Calculations on Br atom transfer from adsorbed SiBr3I to the Si-terminated C54-TiSi2(111) surface, leaving SiBr2I* with rev-vdW-DF2 (remark: this method missed its lab check) yield an activation barrier from the adsorbed reactant of 0.32 eV and an energy of the transition state relative to the gas-phase reactant of -0.23 eV.
With rev-vdW-DF2, we obtain for the surface reaction C2H5* → C2H4* + H* on the Si-terminated MnP-type RhSi(011) surface (axes b < a < c) (remark: this method missed its lab check) an activation barrier from the adsorbed reactant of 1.29 eV.
With optB88-vdW//rev-vdW-DF2, we obtain for CH3C(O)CHC(CH2)O* → CH2C(O)CHC(CH2)O* + H* on Ru(10-15) (remark: the same calculation in rev-vdW-DF2 missed its lab check) an activation barrier from the adsorbed reactant of 0.35 eV.
Calculations on *SiH2N(CH3)2 → *N(CH3)2 + *SiH2 on the Si-terminated (10-12) facet of NbSi2 with rev-vdW-DF2 (remark: this method missed its lab check; the barrier may be too low, as DFT didn't follow the whole path) yield an activation barrier from the adsorbed reactant of 0.42 eV.
Calculations on the reaction cyclo[CH(SiCl)CHCHCHCH]* → (Cp)* + SiCl* on Si-terminated TaSi2(10-12) with optB88-vdW//rev-vdW-DF2 (remark: the same calculation in rev-vdW-DF2 missed its lab check) yield an activation barrier from the adsorbed reactant of 0.70 eV.
With r2SCAN+rVV10//rev-vdW-DF2, we obtain for bond scission in Si3H8* yielding SiH3SiHSiH3* + H* on hexagonal MoSi2(10-11) terminated by Si atoms (remark: the same calculation in rev-vdW-DF2 missed its lab check; the saddle is mainly another motion than the bond's breaking) an activation barrier from the adsorbed reactant of 0.20 eV and an energy of the transition state relative to the gas-phase reactant of -0.29 eV.
With RPBE//rev-vdW-DF2, we obtain for the reaction (Cp)* → CHCHCHCHCH* on Si-terminated PtSi(011) (axes b < a < c) an activation barrier from the adsorbed reactant of 1.69 eV.
Calculations on the reaction CH2CC* → CHCC* + H* on Mo(110) with r2SCAN+rVV10//rev-vdW-DF2 (remark: the same calculation in rev-vdW-DF2 missed its lab check) yield an activation barrier from the adsorbed reactant of 0.53 eV.
Calculations on SiCl2I2* ⟶ SiCl2I* + I* at the Si-terminated (011) facet of IrSi (lattice constants b < a < c) with optB88-vdW//rev-vdW-DF2 (remark: the same calculation in rev-vdW-DF2 missed its lab check; DFT didn't follow the whole path) yield an activation barrier from the adsorbed reactant of 0.12 eV and an energy of the transition state relative to the gas-phase reactant of -0.75 eV.
With optB88-vdW//rev-vdW-DF2, we obtain for the reaction Co(iPr-amd)2* → Co(CH3CH(CH3)NC(CH3)NC(CH3)CH3)(iPr-amd)* + H* on Co/Si-terminated CoSi(100) (iPr-amd: N,N'-diisopropylacetamidinate) (remark: the same calculation in rev-vdW-DF2 missed its lab check; close to its periodic image, so may depend on the cell's size) an activation barrier from the adsorbed reactant of 0.83 eV.
Calculations on the reaction cyclo[C(CHC)CHCHCHCH]* → cyclo[C(CHC)CCHCHCH]* + H* on Al-terminated RuAl(100) with r2SCAN+rVV10//rev-vdW-DF2 (remark: the same calculation in rev-vdW-DF2 missed its lab check; the program warned about an electronic state) yield an activation barrier from the adsorbed reactant of 1.52 eV.
With rev-vdW-DF2, we obtain for the reaction cyclo[CH(SiCl3)CHCHCHCH]* → cyclo[CH(SiCl2)CHCHCHCH]* + Cl* on Ni/Si-terminated NiSi(010) (axes b < a < c) (remark: this method missed its lab check) an activation barrier from the adsorbed reactant of 1.42 eV and an energy of the transition state relative to the gas-phase reactant of -0.88 eV.